Computed values

BEEF-vdW gives a film, in (110) orientation, of AlCoVTi (with a thickness of about 8 Å) a workfunction of 4.54 eV.
HSE06 predicts that the (010) Ni₃PdCo₂ surface (C2/m, monoclinic) (d_slab = 11.4 Å) has a workfunction of 3.95 eV.
r2SCAN predicts that the (100) Pd₃S surface (Cmcm, orthorhombic) (d_slab = 14.6 Å) has a workfunction of 4.18 eV.
r²SCAN+SOC predicts that the (101) Pt₂Hf surface (I4/mmm, tetragonal) (d_slab = 12.7 Å) has a workfunction of 4.81 eV.
mBEEF gives Si_P in a sheet of CrPO₅ (substituted fraction x = 1/4) a workfunction of 7.88 eV.
PBEsol predicts that the (001) Al₂Au₈Mg surface (C2/m, monoclinic) (d_slab = 12.4 Å) has a workfunction of 4.62 eV.
HISS predicts that a film, in (100) orientation, of PdSc₂Si₂ (~13 Å thick, indexed on the ordered crystal's axes) has a workfunction of 3.70 eV.
r²SCAN+SOC predicts that the (101) Cu₂PSe₄ surface (I-42m, tetragonal) (d_slab = 9.7 Å) has a workfunction of 5.50 eV.
r2SCAN predicts that the (10-10) Ga₃RhY₂ surface (P6₃/mmc, hexagonal) (d_slab = 9.4 Å) has a workfunction of 3.06 eV.
r2SCAN gives a film, in (100) orientation, of IrLaMgGe₂ (with a thickness of about 12 Å) a workfunction of 3.66 eV.
r²SCAN+D3(BJ) gives a sheet of La2SeSTe4 (Amm2) (2 layers) (remark: doubtful: the differences between the cells may be largely numerical noise or rounding) a workfunction of 4.96 eV.
WC predicts that the (100) Sn₆InRh₄ surface (I-42m, tetragonal) (d_slab = 10.3 Å) has a workfunction of 4.52 eV.
HSE06 gives a film, in (11-20) orientation, of GaNi₂Y (~12 Å thick, indexed on the ordered crystal's axes) a workfunction of 4.06 eV.
PBEsol predicts that the (11-20) Ta₂BP surface (P6₃/mmc, hexagonal) (d_slab = 5.0 Å) has a workfunction of 4.39 eV.
r²SCAN+D3(BJ) gives the (11-20) surface of Y4RuCu2Zn (R-3m) (4.9 Å film) a workfunction of 2.96 eV.
PBEsol predicts that the (100) GaPtLa₂ surface (P2₁/m, monoclinic) (d_slab = 11.4 Å) has a workfunction of 3.26 eV.